compound  symmetry  system  method  remark  result
cubic perovskite rubidium tantalate  -  -  PBEsol  -  polycrystalline Poisson's ratio ν (Hill average) 0.231; isotropic aggregate VP 6.875 km s⁻¹; transverse acoustic velocity vT in polycrystalline form 4.069 km s⁻¹; θD from elastic constants 570.1 K
AlCuPdRh  #216  under 6 GPa  r²SCAN  -  calculated band gap Eg 0.00 eV
ZrNiP  P-6m2  -  PBEsol  without LO-TO splitting  highest optical phonon frequency at Γ 442 1/cm
SbVO4  #141  -  HSE06  -  calculated minimum direct band gap 2.460 eV; orientationally averaged effective hole mass (harmonic average) 0.488 m_e
Ir3Os  #65  -  r²SCAN  -  N(E) within ~0.2 eV of EF 0.804 states/eV per atom; mean Fermi speed 6.929 10⁵ m/s; unscreened plasma energy averaged over polarisation directions 9.406 eV; orientation-averaged ρλ product 4.379 10⁻¹⁶ Ω m²
RuZrK2O6  #38  -  revTPSS  -  N(E) within ~0.2 eV of EF 0.297 states/eV per atom
GeSi5C2  #38  -  GFN1-xTB (tight binding)  -  N(E) within ~0.2 eV of EF 0.153 states/eV per atom
Y2Se3 (yttrium(III) selenide)  #12  under biaxial strain of +3% in the (001) plane  EV93  -  calculated band gap Eg 1.57 eV
TaLi7O6  #146  under biaxial strain of -0.75% in the (11-20) plane  r²SCAN  -  calculated band gap Eg 5.02 eV
LuOs2Al2B  P4/mmm  -  r²SCAN  -  ΔHf -0.52 eV atom⁻¹
Al3CuAg2  #164  -  PBEsol  -  ρλ along the c-axis 9.834 10⁻¹⁶ Ω m²
Ca3Sn2PbTe6  C2/m  -  r2SCAN-L  -  ΔHf -1.09 eV atom⁻¹
Al2ZnCu2Se5  #8  -  optPBE-vdW  -  orientationally averaged effective hole mass (harmonic average) 0.669 m_e
CuScTe2  #113  -  evGW0@r2SCAN  -  calculated minimum direct band gap 1.119 eV
AuBaSi  #194  -  r²SCAN  -  electrical resistivity at 300 K 34.6 micro-ohm cm
InRhIrTi  #119  -  HSE12  without LO-TO splitting  highest optical phonon frequency at Γ 251 1/cm